- a Si dangling bond (backed by three Si) near the interface of HfO2 on Si(001), 0.7 Å into the Si from interface 2, the lower (001) face of Si against HfO2, total charge 0, reaction: Si-Cl + H2O → Si-OH + HCl: HISS (remark: one path at one site in one model; an end point may not be fully relaxed; the path dips below its end; not checked against measurements) energy of the final configuration relative to an isolated uncharged passivated centre and one H2O molecule in vacuum 0.24 eV